DFT results

orthorhombic Mg2Pr3NiSn4 in Cmcm, no. 63 was studied in PBE, where its average volume per atom equals 26.0 Å³/atom.
CdZnO2 in P3m1 was studied in PBE, where its average volume per atom equals 14.6 Å³/atom.